NbCuO<sub>3</sub> (#14) / r²SCAN / square root of the a-axis mean-square displacement of Cu at 298 K: 0.127 angstrom / b-axis RMS displacement of Cu at 298 K: 0.113 angstrom / rms vibrational amplitude of copper in the c direction at 298 K: 0.116 angstrom / square root of the a-axis mean-square displacement of Nb at 298 K: 0.067 angstrom / b-axis RMS displacement of Nb at 298 K: 0.070 angstrom / rms vibrational amplitude of niobium in the c direction at 298 K: 0.069 angstrom
KIn(TeO3)2 (Pnma) / r²SCAN / square root of the a-axis mean-square displacement of Te at 298 K: 0.088 angstrom / b-axis RMS displacement of Te at 298 K: 0.087 angstrom / rms vibrational amplitude of tellurium in the c direction at 298 K: 0.104 angstrom / square root of the a-axis mean-square displacement of O at 298 K: 0.120 angstrom / b-axis RMS displacement of O at 298 K: 0.112 angstrom / rms vibrational amplitude of oxygen in the c direction at 298 K: 0.132 angstrom
Cu<sub>2</sub>LaO<sub>4</sub> (#15) / r²SCAN / square root of the a-axis mean-square displacement of La at 298 K: 0.073 angstrom / b-axis RMS displacement of La at 298 K: 0.065 angstrom / rms vibrational amplitude of lanthanum in the c direction at 298 K: 0.072 angstrom / square root of the a-axis mean-square displacement of Cu at 298 K: 0.076 angstrom / b-axis RMS displacement of Cu at 298 K: 0.060 angstrom / rms vibrational amplitude of copper in the c direction at 298 K: 0.076 angstrom
Gd<sub>2</sub>SiO<sub>4</sub>Te (#57) / r²SCAN / square root of the a-axis mean-square displacement of O at 298 K: 0.078 angstrom / b-axis RMS displacement of O at 298 K: 0.081 angstrom / rms vibrational amplitude of oxygen in the c direction at 298 K: 0.081 angstrom / square root of the a-axis mean-square displacement of Te at 298 K: 0.074 angstrom / b-axis RMS displacement of Te at 298 K: 0.092 angstrom / rms vibrational amplitude of tellurium in the c direction at 298 K: 0.085 angstrom
Bi<sub>2</sub>CuZr<sub>6</sub> (#189) / r²SCAN / rms vibrational amplitude of zirconium in the c direction at 298 K: 0.082 angstrom / rms vibrational amplitude of zirconium in a direction perpendicular to c at 298 K: 0.072 angstrom / rms vibrational amplitude of copper in the c direction at 298 K: 0.077 angstrom / rms vibrational amplitude of copper in a direction perpendicular to c at 298 K: 0.087 angstrom / rms vibrational amplitude of bismuth in the c direction at 298 K: 0.073 angstrom / rms vibrational amplitude of bismuth in a direction perpendicular to c at 298 K: 0.070 angstrom
NbNaKOF<sub>5</sub> (#33) / r²SCAN / square root of the a-axis mean-square displacement of Nb at 298 K: 0.110 angstrom / b-axis RMS displacement of Nb at 298 K: 0.111 angstrom / rms vibrational amplitude of niobium in the c direction at 298 K: 0.104 angstrom / square root of the a-axis mean-square displacement of O at 298 K: 0.135 angstrom / b-axis RMS displacement of O at 298 K: 0.152 angstrom / rms vibrational amplitude of oxygen in the c direction at 298 K: 0.162 angstrom
Ga<sub>2</sub>Se<sub>5</sub> (#87) / r²SCAN+rVV10 / rms vibrational amplitude of gallium in the c direction at 298 K: 0.085 angstrom / rms vibrational amplitude of gallium in a direction perpendicular to c at 298 K: 0.114 angstrom / rms vibrational amplitude of selenium in the c direction at 298 K: 0.097 angstrom / rms vibrational amplitude of selenium in a direction perpendicular to c at 298 K: 0.109 angstrom
Fe<sub>2</sub>Cs<sub>3</sub>F<sub>9</sub> (#194) / r²SCAN+U / rms vibrational amplitude of cesium in the c direction at 298 K: 0.157 angstrom / rms vibrational amplitude of cesium in a direction perpendicular to c at 298 K: 0.137 angstrom / rms vibrational amplitude of iron in the c direction at 298 K: 0.120 angstrom / rms vibrational amplitude of iron in a direction perpendicular to c at 298 K: 0.118 angstrom / rms vibrational amplitude of fluorine in the c direction at 298 K: 0.145 angstrom / rms vibrational amplitude of fluorine in a direction perpendicular to c at 298 K: 0.149 angstrom
ScPtCa<sub>2</sub>O<sub>6</sub> (#14) / r²SCAN / square root of the a-axis mean-square displacement of Sc at 298 K: 0.065 angstrom / b-axis RMS displacement of Sc at 298 K: 0.064 angstrom / rms vibrational amplitude of scandium in the c direction at 298 K: 0.064 angstrom / square root of the a-axis mean-square displacement of O at 298 K: 0.081 angstrom / b-axis RMS displacement of O at 298 K: 0.081 angstrom / rms vibrational amplitude of oxygen in the c direction at 298 K: 0.082 angstrom
Ga<sub>2</sub>CaBa<sub>2</sub>P<sub>4</sub> (#12) / r²SCAN+rVV10 / square root of the a-axis mean-square displacement of Ba at 298 K: 0.103 angstrom / b-axis RMS displacement of Ba at 298 K: 0.103 angstrom / rms vibrational amplitude of barium in the c direction at 298 K: 0.107 angstrom / square root of the a-axis mean-square displacement of Ca at 298 K: 0.103 angstrom / b-axis RMS displacement of Ca at 298 K: 0.090 angstrom / rms vibrational amplitude of calcium in the c direction at 298 K: 0.094 angstrom
Sn<sub>2</sub>CoBa<sub>3</sub>O<sub>9</sub> (#164) / r²SCAN+U / rms vibrational amplitude of barium in the c direction at 298 K: 0.076 angstrom / rms vibrational amplitude of barium in a direction perpendicular to c at 298 K: 0.076 angstrom / rms vibrational amplitude of cobalt in the c direction at 298 K: 0.080 angstrom / rms vibrational amplitude of cobalt in a direction perpendicular to c at 298 K: 0.074 angstrom / rms vibrational amplitude of tin in the c direction at 298 K: 0.052 angstrom / rms vibrational amplitude of tin in a direction perpendicular to c at 298 K: 0.053 angstrom
Ca<sub>2</sub>Al<sub>3</sub>O<sub>8</sub>H<sub>3</sub> (#64) / r²SCAN / square root of the a-axis mean-square displacement of O at 298 K: 0.090 angstrom / b-axis RMS displacement of O at 298 K: 0.092 angstrom / rms vibrational amplitude of oxygen in the c direction at 298 K: 0.093 angstrom / square root of the a-axis mean-square displacement of H at 298 K: 0.175 angstrom / b-axis RMS displacement of H at 298 K: 0.191 angstrom / rms vibrational amplitude of hydrogen in the c direction at 298 K: 0.145 angstrom
HfLa<sub>2</sub>O<sub>5</sub> (#62) / r²SCAN / square root of the a-axis mean-square displacement of La at 298 K: 0.111 angstrom / b-axis RMS displacement of La at 298 K: 0.071 angstrom / rms vibrational amplitude of lanthanum in the c direction at 298 K: 0.090 angstrom / square root of the a-axis mean-square displacement of Hf at 298 K: 0.070 angstrom / b-axis RMS displacement of Hf at 298 K: 0.053 angstrom / rms vibrational amplitude of hafnium in the c direction at 298 K: 0.066 angstrom
HgCu<sub>2</sub>SiTe<sub>2</sub>Se<sub>2</sub> (#5) / r²SCAN+rVV10 / square root of the a-axis mean-square displacement of Cu at 298 K: 0.141 angstrom / b-axis RMS displacement of Cu at 298 K: 0.135 angstrom / rms vibrational amplitude of copper in the c direction at 298 K: 0.133 angstrom / square root of the a-axis mean-square displacement of Hg at 298 K: 0.149 angstrom / b-axis RMS displacement of Hg at 298 K: 0.149 angstrom / rms vibrational amplitude of mercury in the c direction at 298 K: 0.155 angstrom
Fe<sub>6</sub>TiGe<sub>6</sub> (#191) / r²SCAN / rms vibrational amplitude of titanium in the c direction at 298 K: 0.079 angstrom / rms vibrational amplitude of titanium in a direction perpendicular to c at 298 K: 0.076 angstrom / rms vibrational amplitude of iron in the c direction at 298 K: 0.063 angstrom / rms vibrational amplitude of iron in a direction perpendicular to c at 298 K: 0.064 angstrom / rms vibrational amplitude of germanium in the c direction at 298 K: 0.064 angstrom / rms vibrational amplitude of germanium in a direction perpendicular to c at 298 K: 0.077 angstrom
Li<sub>2</sub>U<sub>3</sub>O<sub>15</sub>P<sub>2</sub> (#141) / r²SCAN / rms vibrational amplitude of oxygen in the c direction at 298 K: 0.111 angstrom / rms vibrational amplitude of oxygen in a direction perpendicular to c at 298 K: 0.131 angstrom
Ni2MnGeO6 (R3) / r²SCAN+U / rms vibrational amplitude of nickel in the c direction at 298 K: 0.061 angstrom / rms vibrational amplitude of nickel in a direction perpendicular to c at 298 K: 0.058 angstrom / rms vibrational amplitude of manganese in the c direction at 298 K: 0.052 angstrom / rms vibrational amplitude of manganese in a direction perpendicular to c at 298 K: 0.050 angstrom / rms vibrational amplitude of germanium in the c direction at 298 K: 0.055 angstrom / rms vibrational amplitude of germanium in a direction perpendicular to c at 298 K: 0.053 angstrom
ThCr2Si2-type Co<sub>2</sub>LaP<sub>2</sub> / r²SCAN / rms vibrational amplitude of lanthanum in the c direction at 298 K: 0.083 angstrom / rms vibrational amplitude of lanthanum in a direction perpendicular to c at 298 K: 0.075 angstrom / rms vibrational amplitude of cobalt in the c direction at 298 K: 0.088 angstrom / rms vibrational amplitude of cobalt in a direction perpendicular to c at 298 K: 0.066 angstrom / rms vibrational amplitude of phosphorus in the c direction at 298 K: 0.081 angstrom / rms vibrational amplitude of phosphorus in a direction perpendicular to c at 298 K: 0.071 angstrom
MgHfO3 (R-3) / r²SCAN / rms vibrational amplitude of magnesium in the c direction at 298 K: 0.074 angstrom / rms vibrational amplitude of magnesium in a direction perpendicular to c at 298 K: 0.073 angstrom / rms vibrational amplitude of hafnium in the c direction at 298 K: 0.061 angstrom / rms vibrational amplitude of hafnium in a direction perpendicular to c at 298 K: 0.058 angstrom / rms vibrational amplitude of oxygen in the c direction at 298 K: 0.074 angstrom / rms vibrational amplitude of oxygen in a direction perpendicular to c at 298 K: 0.071 angstrom
CoZn<sub>2</sub>TeO<sub>6</sub> (#15) / r²SCAN+U / square root of the a-axis mean-square displacement of Te at 298 K: 0.063 angstrom / b-axis RMS displacement of Te at 298 K: 0.057 angstrom / rms vibrational amplitude of tellurium in the c direction at 298 K: 0.055 angstrom / square root of the a-axis mean-square displacement of O at 298 K: 0.087 angstrom / b-axis RMS displacement of O at 298 K: 0.080 angstrom / rms vibrational amplitude of oxygen in the c direction at 298 K: 0.076 angstrom
CrMgBO<sub>4</sub> (#62) / r²SCAN+U / square root of the a-axis mean-square displacement of Mg at 298 K: 0.062 angstrom / b-axis RMS displacement of Mg at 298 K: 0.068 angstrom / rms vibrational amplitude of magnesium in the c direction at 298 K: 0.068 angstrom / square root of the a-axis mean-square displacement of Cr at 298 K: 0.058 angstrom / b-axis RMS displacement of Cr at 298 K: 0.052 angstrom / rms vibrational amplitude of chromium in the c direction at 298 K: 0.051 angstrom
CaNb3O6 (Immm) / r²SCAN / square root of the a-axis mean-square displacement of O at 298 K: 0.074 angstrom / b-axis RMS displacement of O at 298 K: 0.072 angstrom / rms vibrational amplitude of oxygen in the c direction at 298 K: 0.071 angstrom
Ta6S (P-1) / r²SCAN / square root of the a-axis mean-square displacement of Ta at 298 K: 0.064 angstrom / b-axis RMS displacement of Ta at 298 K: 0.062 angstrom / rms vibrational amplitude of tantalum in the c direction at 298 K: 0.060 angstrom / square root of the a-axis mean-square displacement of S at 298 K: 0.082 angstrom / b-axis RMS displacement of S at 298 K: 0.062 angstrom / rms vibrational amplitude of sulfur in the c direction at 298 K: 0.062 angstrom
GaCuGeTe<sub>4</sub> (#82) / r²SCAN+rVV10 / rms vibrational amplitude of tellurium in the c direction at 298 K: 0.109 angstrom / rms vibrational amplitude of tellurium in a direction perpendicular to c at 298 K: 0.110 angstrom